{"compound": "InRh4Mg5", "space_group": "P4/mmm", "method": "r2SCAN meta-GGA", "Rh 4d orbital occupancy per atom": 8.9, "mean energy of the filled rhodium 4d states measured from the Fermi level [eV]": -1.80, "In 5s orbital occupancy per atom": 1.4, "mean energy of the filled indium 5s states measured from the Fermi level [eV]": -5.54, "In 5p orbital occupancy per atom": 2.7, "mean energy of the filled indium 5p states measured from the Fermi level [eV]": -3.09}
{"compound": "SnY4Ge2", "space_group": "I-42d", "method": "HSE06 hybrid DFT", "computed band gap [eV]": 0.00}
{"compound": "Zn6Cu5Ni", "space_group": "Cmmm", "method": "r2SCAN meta-GGA", "reflectance trough wavelength [nm]": 440, "reflectance R(λ_dip) [%]": 32}
{"compound": "GeAsP", "space_group": "P1", "method": "r²SCAN+rVV10", "computed Eg (direct) [eV]": 1.35}
{"compound": "HfRbCsO3", "space_group": "Cmcm", "method": "r²SCAN shifted to the HSE06 gap", "direct absorption edge (α = 1 μm⁻¹) [eV]": 5.44, "computed absorption threshold measured from the band-gap energy [eV]": 0.62, "direct absorption edge (α = 10 μm⁻¹) [eV]": 6.32, "direct-transition absorption coefficient α(589 nm) [per μm]": 0.00, "limiting efficiency of a 0.5-micrometre-thick solar cell based on the direct absorption spectrum [%]": 0.0}
{"compound": "Ag6Cu", "space_group": "I4/mmm", "method": "r2SCAN meta-GGA", "modulus of rigidity [GPa]": 30.5, "Young's modulus [GPa]": 83.6, "Poisson's ratio σ": 0.37, "crystal density [g/cm^3]": 10.2, "hydrostatic bulk modulus [GPa]": 109, "universal anisotropy index A^U": 1.5}
{"compound": "Bi2Sr2O5", "space_group": "Ima2", "method": "r²SCAN shifted to the HSE06 gap+SOC", "computed absorption threshold measured from the band-gap energy [eV]": 0.10, "direct absorption edge (α = 10 μm⁻¹) [eV]": 3.11, "direct-transition absorption coefficient α(589 nm) [per μm]": 0.00, "limiting efficiency of a 0.5-micrometre-thick solar cell based on the direct absorption spectrum [%]": 15.9}
{"compound": "InTbNa2Cl6", "space_group": "R3", "method": "r²SCAN+rVV10", "electron band mass [m0]": 3.50}
{"compound": "Al3PdSc", "space_group": "Pnma", "method": "r2SCAN meta-GGA", "modulus of rigidity [GPa]": 46.9, "Young's modulus [GPa]": 122, "Poisson's ratio σ": 0.30, "crystal density [g/cm^3]": 4.39, "hydrostatic bulk modulus [GPa]": 104, "universal anisotropy index A^U": 0.40}
{"compound": "SnHg2Cs3Br9", "space_group": "P-3m1", "method": "r²SCAN+rVV10", "Hg 5d partial density of states at the Fermi level per eV per Hg atom": 0.018, "Sn 5s partial density of states at the Fermi level per eV per Sn atom": 0.22, "Sn 5p partial density of states at the Fermi level per eV per Sn atom": 0.031, "Br 4p partial density of states at the Fermi level per eV per Br atom": 0.060}
{"compound": "CuAu3ZnGa", "space_group": "P21/m", "method": "r2SCAN meta-GGA", "ε2^inter(3 eV)": 8.9, "ε2^inter(5 eV)": 5.0}
{"compound": "Sr8Rh2Pd", "space_group": "P-1", "method": "r2SCAN meta-GGA", "bulk resistivity times mean free path along the axis where the product is largest [×10⁻¹⁶ Ω m²]": 50.7, "transport spin polarization Pt [%]": 5}
{"compound": "La5Ru3In2", "space_group": "I213", "method": "r2SCAN meta-GGA", "In 5s orbital occupancy per atom": 1.2, "mean energy of the filled indium 5s states measured from the Fermi level [eV]": -5.82, "In 5p orbital occupancy per atom": 2.0, "mean energy of the filled indium 5p states measured from the Fermi level [eV]": -1.98}
{"compound": "Rb2TeBr2Cl4", "space_group": "I4/m", "method": "r²SCAN+rVV10", "bulk modulus K [GPa]": 16}
{"compound": "La8As3PS4", "space_group": "R-3m", "method": "r²SCAN+rVV10", "La 5d orbital occupancy per atom": 2.0, "La 4f orbital occupancy per atom": 0.2, "mean energy of the filled lanthanum 4f states measured from the Fermi level [eV]": -2.39, "As 4s orbital occupancy per atom": 1.4, "mean energy of the filled arsenic 4s states measured from the Fermi level [eV]": -10.49, "As 4p orbital occupancy per atom": 3.7}
{"compound": "MnAg2LaCl8", "space_group": "P-1", "method": "HSE06 hybrid DFT", "computed Eg (direct) [eV]": 1.58}